First-principles data

BEEF-vdW gives Ag substituting for Pt (site 2 of 3) in TaRh6Pt5 (Cmmm) (1 in 15) (remark: doubtful: it includes the strain energy of another functional's geometry) a substitution energy of 1.31 eV.
PBEsol predicts that a Ca-for-La substitution in LaScZn2 (P4/mmm, #123) (substitution level 1/8) has a substitution energy of 0.12 eV.